Simulation summary

[r²SCAN+rVV10] Mn2MoCl7 [C2]: density = 3.35 g cm⁻³, energy relative to competing phases = 31 meV per atom, E_coh = 3.69 eV atom⁻¹